Simulation summary

saturated AlN(10-10) with one Al–NH2 bond per topmost Al and one N–H bond per topmost N, band of the Al-N stretch of NH2 bonded to Al and Hf (one mode per cell) at the reacting site after the step N-H* + Hf(NEtMe)4 → N-Hf(NEtMe)3* + HNEtMe, computational cell 0.9 nm² in area | r²SCAN+rVV10 (remark: noisy force constants; the product may have lower forms) | Cartesian force constant between the bond's two atoms (along the bond): 11.4 eV/Å² | share of the named motion in the band: 53 %